Calculated properties

[RPBE ΔSCF on r²SCAN+rVV10 geometries] adsorbate-free Cu(111), Br atom (in Br2Ge; bonded to Ge, and to 3 Cu of the surface; one of 2 alike) of reacted GeBr4 (split into Br2Ge (on Cu) and 2 × Br (on Cu)), 1.14 nm⁻² coverage (remark: not checked against measurements; other products may be lower): Br 3d5/2 core-electron binding energy shift (ΔCEBE) relative to Br bound to Ge in an isolated GeBr4 molecule once the adsorbate-free substrate's work function is added = -2.70 eV